[scalar-relativistic MP2] isolated C⁰–Ne⁰ atom pair, most stable electronic state found, E = 0 for the dissociated atoms (remark: not checked against measurements): pair potential V(r) at r = 1.3 Å = 3.678 eV, pair potential V(r) at r = 1.4 Å = 2.632 eV, pair potential V(r) at r = 1.5 Å = 1.888 eV, pair potential V(r) at r = 1.6 Å = 1.346 eV, pair potential V(r) at r = 1.8 Å = 0.660 eV, pair potential V(r) at r = 2 Å = 0.303 eV
[r²SCAN+rVV10] 5L-WS₂ in the AbA/CaC/AbA/CaC/AbA configuration, bottom-up stacking notation, uppercase anions (remark: not checked against measurements): ΔV (electrostatic potential averaged over atomic sites, layer 5 − layer 4, counted from the bottom) = -60.4 mV, transferred electron density Δn from layer 4 (lower) to layer 5 (upper) = 1.73 ×10¹² cm⁻²
[PBE0-D3(BJ)//ωB97X-D3(BJ)] gas-phase ligand exchange Rh(CH2CHCHCH2)Cp + AlCl3 → Rh(CH2CHCHCH2)Cl + AlCpCl2 (remark: not checked against measurements): singlet TS enthalpy at 298 K with respect to the isolated reactants (step 1 of 2) = -14.6 kJ mol⁻¹
[LAK on r²SCAN geometries] a-In-Zn-O (cation ratio In:Zn = 1:3), O atom (bonded to 2 In and 2 Zn; 2.71 Å from the defect) at an O vacancy (charge 0; the missing O was bonded to 2 In and 2 Zn; nearest metals Zn at 1.6 Å, In at 2.0 Å, Zn at 2.2 Å, In at 2.6 Å and Zn at 2.7 Å) (remark: such values missed their lab check; a learned potential made the glass; it may ionize in a larger cell): nuclear quadrupole coupling constant C_Q of ¹⁷O = 2.88 MHz
[DFT-PBEsol] hexagonal rhenium (space group P6₃/mmc, #194): cohesion energy = 8.79 eV atom⁻¹; vs expt.: Re (hexagonal, P63/mmc): cohesive energy = 8.03 eV per atom
[r²SCAN+rVV10] freestanding HfO₂ membrane with (001) faces and 4 cation layers, derived from the polar oIII polymorph (Pca2_1), polar direction c, 26 Å² surface cell with 1 F⁻ attached to the positive face and 1 O exchanged for F on the negative face (remark: not checked against measurements; rough, as the bare film leaves this phase): E(modified film + released H₂O) − E(bare film + consumed HF), per pair of charges added to the faces = -1.954 eV
[r²SCAN + Landauer transport] (10-15)[1-210] symmetric tilt GB in hcp Ru (remark: this method missed its lab check; may not be converged): ASR (area-specific resistance) = 0.693 fΩ m², 1 − T̄ (T̄ = mean electron transmission probability) = 54.7 %, specific Landauer conductance (per unit area) = 0.7893 ×10¹⁵ S/m²
[hybrid DFT (HSE06)] orthorhombic disilicon dinitride oxide (space group Cmc2₁, #36), interstitial titanium atom (remark: a lower state may be missing; less sure for a partly filled d or f shell; the host's gap may be too narrow; this method missed its lab check): (3+/2+) defect level above the top of the valence band = 0.81 eV, (3+/2+) defect level below the bottom of the conduction band = 5.79 eV, (2+/+) defect level above the top of the valence band = 3.76 eV, (2+/+) defect level below the bottom of the conduction band = 2.83 eV, (-/2-) defect level above the top of the valence band = 5.30 eV, (-/2-) defect level below the bottom of the conduction band = 1.30 eV
[LC-ωPBE-D3(BJ)/SMD//B3LYP-D4] the aqueous cleavage of the Ge-Si bond of Ge(SiH3)F2-SiH3 (a cluster model of SiGe) by F⁻, 3 further explicit waters, etchant at 1 mol/L, associative path (remark: this method missed its lab check): reactant-complex free energy at 25 °C, referenced to the free reactants = 29.4 kJ mol⁻¹, ΔG‡(TS1) vs. separated reactants (Ge–F formation, 25 °C) = 43.4 kJ mol⁻¹, G(first intermediate, adduct) − G(separated reactants) at 25 °C = 13.4 kJ mol⁻¹, free energy of the second transition state (formation of the Ge–O bond) relative to the isolated reactants at 25 °C = 77.5 kJ mol⁻¹, relative free energy at 25 °C of the adduct formed as the second intermediate, with the sum of the isolated reactants set to zero = 74.4 kJ mol⁻¹, ΔG(TS3, Ge–Si cleavage) vs. separated reactants at 25 °C = 151.4 kJ mol⁻¹
[DFT (r2SCAN)] amorphous mixed oxide of indium, gallium and zinc in the atomic proportions 2:1:1, Zn atom (neighbours O at 1.90, 1.91, 1.92 and 2.11 Å; nearest metal Zn at 2.89 Å), quenched, defect-free, sample ID 7 (remark: not checked against measurements; a learned potential made the glass): Zn 1s binding energy shift in the initial-state approximation, relative to the Zn mean in the pristine film = -0.23 eV
[HSE06 at r²SCAN's lattice] rhombohedral LaAlO3 (space group R-3c), interstitial H, charge +1, C1 symmetry, local vibrational mode: the highest of 3, mainly a stretch of O-H (remark: rough, as the stretch pulls hard on its neighbours): harm. freq. = 3418 cm^-1
[hybrid DFT (HSE06)] beta-trisilicon tetranitride, germanium substitutional on silicon, charge state -2, Ge relaxed off-center, resembling an interstitial–vacancy pair (remark: its small supercell probably lowers the symmetry): minimum principal value of the onsite force-constant tensor Φ_ii of the germanium atom = 13.1 eV/Å², intermediate principal value of the onsite force-constant tensor Φ_ii of the germanium atom = 13.5 eV/Å², on-site spring constant k_max of germanium in the direction of greatest stiffness = 23.3 eV/Å²